Within r²SCAN, the Sr-Rh-Pd-Al compound Sr<sub>2</sub>RhPdAl<sub>6</sub> (space group R-3m) is found to have an ε′(633 nm) of 2.3 and an ε<sub>2</sub> at 633 nm of 20.